crystal  symmetry  functional  result  lab value
Al₂AuNb  P4/mmm  DFT (PBEsol)  elastic constant C13 111.5 GPa; elastic constant C33 220.2 GPa; elastic constant C44 76.47 GPa; Poisson's ratio (Hill average) 0.301; longitudinal speed of sound in a polycrystal 5.284 km/s; transverse speed of sound in a polycrystal 2.821 km/s  -
SnKAs  P3m1  DFT (PBEsol)  elastic constant C13 15.03 GPa; elastic constant C33 39.00 GPa; elastic constant C44 13.12 GPa; Poisson's ratio (Hill average) 0.262; longitudinal speed of sound in a polycrystal 3.419 km/s; transverse speed of sound in a polycrystal 1.941 km/s  -
Al₂CaC₂  P-3m1  DFT-LDA  elastic constant C13 54.62 GPa; elastic constant C33 258.6 GPa; elastic constant C44 115.6 GPa; Poisson's ratio (Hill average) 0.169; longitudinal speed of sound in a polycrystal 9.746 km/s; transverse speed of sound in a polycrystal 6.153 km/s  -
Au2AgSi  R-3m  DFT (PBEsol)  elastic constant C13 129.9 GPa; elastic constant C33 204.3 GPa; elastic constant C44 37.96 GPa; Drude plasma energy (mean over directions) 7.101 eV; Drude plasma energy (in the basal plane) 7.111 eV; Drude plasma energy (along c) 7.081 eV  -
LiNbO3-type MgSiO₃  -  DFT (PBEsol)  elastic constant C13 117.0 GPa; elastic constant C33 383.1 GPa; elastic constant C44 141.5 GPa; Poisson's ratio (Hill average) 0.236; longitudinal speed of sound in a polycrystal 10.45 km/s; transverse speed of sound in a polycrystal 6.140 km/s  MgSiO3 (bridgmanite, Pnma): longitudinal speed of sound 10.94 km/s; MgSiO3 (enstatite, Pbca): Poisson's ratio 0.22; MgSiO3 (perovskite, Pnma): transverse speed of sound 6.69 km/s (298 K)
InSrGeH  P3m1  HISS  elastic constant C13 18.22 GPa; elastic constant C33 56.98 GPa; elastic constant C44 32.96 GPa; Poisson's ratio (Hill average) 0.196; longitudinal speed of sound in a polycrystal 4.218 km/s; transverse speed of sound in a polycrystal 2.595 km/s  -
PbBi2S4  R-3m  rVV10  elastic constant C13 26.32 GPa; elastic constant C33 48.47 GPa; elastic constant C44 25.19 GPa; Poisson's ratio (Hill average) 0.259  -
HfZrAg2  P4mm  DFT (PBEsol)  elastic constant C13 105.7 GPa; elastic constant C33 168.4 GPa; elastic constant C44 81.90 GPa; Drude plasma energy (mean over directions) 4.518 eV; Drude plasma energy (in the basal plane) 4.682 eV; Drude plasma energy (along c) 4.172 eV  -
InSc2Hf  P4/mmm  DFT (PBEsol)  elastic constant C13 70.01 GPa; elastic constant C33 100.7 GPa; elastic constant C44 80.31 GPa; Drude plasma energy (mean over directions) 3.790 eV; Drude plasma energy (in the basal plane) 4.241 eV; Drude plasma energy (along c) 2.670 eV  -
CuWNi₂  P4/mmm  r2SCAN meta-GGA  elastic constant C13 193.6 GPa; elastic constant C33 243.8 GPa; elastic constant C44 146.7 GPa; Poisson's ratio (Hill average) 0.323; longitudinal speed of sound in a polycrystal 5.246 km/s; transverse speed of sound in a polycrystal 2.683 km/s  -
ScCaSe₂  P4/mmm  r2SCAN meta-GGA  elastic constant C13 19.26 GPa; elastic constant C33 159.7 GPa; elastic constant C44 34.79 GPa; Poisson's ratio (Hill average) 0.225; longitudinal speed of sound in a polycrystal 5.381 km/s; transverse speed of sound in a polycrystal 3.206 km/s  -
ZrSiC2  P63mc  vdW-DF2  elastic constant C13 75.54 GPa; elastic constant C33 311.3 GPa; elastic constant C44 19.79 GPa; Poisson's ratio (Hill average) 0.343; longitudinal speed of sound in a polycrystal 6.869 km/s; transverse speed of sound in a polycrystal 3.355 km/s  -